DFT results

Ga3 Mg3 Zr2 (space group Pmmm), Li replacing Mg (site 1 of 3), 1 out of 12 by DFT (r2SCAN) => density of states within about 0.4 eV of the Fermi level 0.327 states/eV per atom